DFT results

Ra(N3)2 (space group P21/m)
functional: r2SCAN meta-GGA
crystallographic density Dx: 4.23 g/cm^3
energy relative to the most stable decomposition products: 25 meV/atom
atomization energy per atom: 4.52 eV/atom

cubic intermetallic Rh₂MnIn (space group Fm3̄m, cubic)
functional: r2SCAN meta-GGA
crystallographic density Dx: 10.21 g/cm^3
DOS at the Fermi level: 0.33 per eV per atom

Ruddlesden-Popper Zn₂K₃F₇
functional: r2SCAN+rVV10
crystallographic density Dx: 3.72 g/cm^3
energy relative to the most stable decomposition products: -1 meV/atom
atomization energy per atom: 3.93 eV/atom

cubic intermetallic HfZrZn₂ (space group Fm3̄m, cubic)
functional: r2SCAN meta-GGA
crystallographic density Dx: 9.24 g/cm^3
energy relative to the most stable decomposition products: 18 meV/atom
atomization energy per atom: 4.03 eV/atom
DOS at the Fermi level: 0.18 per eV per atom